Computed values

wurtzite InSb in P6₃mc, hexagonal, (101̄0)-oriented surface, 12.0 Å slab
functional: GGA-PBEsol
computed E_g^dir: 0.562 eV
measured: bulk InSb (zincblende, F-43m): band gap 0.17 eV (300 K)

Ag, substitutional Pd atom, sublattice concentration 1/27
functional: GGA-PBEsol
remark: doubtful: the k-mesh, or the interpolation on it, may be too coarse
density of states within about 0.4 eV of the Fermi energy: 0.333 states/eV per atom

GaInBP₃ in P3m1, trigonal, neutral Ga-site vacancy, 24-atom supercell, elemental reference states
functional: MACE-MPA-0 (machine-learned potential)
defect formation energy: 2.22 eV

InAl2P3, (010) film, about 12 Å thick ({110} on the underlying cubic axes), with Sb for the outermost P
functional: LAK
ionisation energy: 4.62 eV

Al₄RhRu₃ in Im3̄m, cubic, Pt atom occupying a Rh lattice site, sublattice concentration 1/4
functional: r²SCAN
a-axis lattice constant: 5.965 Å
mean dopant–neighbour distance over the 8 closest atoms: 2.616 Å
volume change per atom: 0.281 %

WSiC₂ in P6₃mc, hexagonal
functional: GGA-PBE
density of states within about 0.2 eV of the Fermi energy: 0.359 states/eV per atom

Nb₂TaB₂ in P4/mbm, tetragonal
functional: GGA-PBE
density of states within about 0.4 eV of the Fermi energy: 0.304 states/eV per atom
mixing energy relative to Nb₃B₂ and Ta₃B₂ in the P4/mbm structure: -5.106 meV atom⁻¹

zinc-blende CdO, (110)-oriented surface, 5.4 Å slab
functional: GGA-PBEsol
surface energy γ: 0.84 J/m^2
measured: CdO (Fm-3m): mean surface energy 0.5 J/m² (rough surface enthalpy from heat of dissolution of powder, heat of solution calorimetry)

Sb2SeSTe in P2/m, sheet, 2 layers
functional: LDA
ionisation energy: 5.38 eV

CdZnO2 in Cm
functional: MACE-MPA-0+D3(BJ) (machine-learned potential)
formation energy: -1.34 eV atom⁻¹

TaWN2 in Pmn21, (100) surface, 4.6 Å film
functional: r²SCAN
remark: doubtful: it includes the strain energy of another functional's geometry
surface energy γ: 1.47 J/m^2

PdFe in R3̄m, rhombohedral, Co atom occupying a Fe lattice site, sublattice concentration 1/16
functional: GGA-PBE
energy of substitution: 0.02 eV